Calculated properties

[r2SCAN, quasi-harmonic to first order] trigonal Ti3MoGa2 [P-3m1, #164]: coefficient of linear thermal expansion parallel to c at 300 K from DFT with the r2SCAN functional = 9.3 ×10⁻⁶ K⁻¹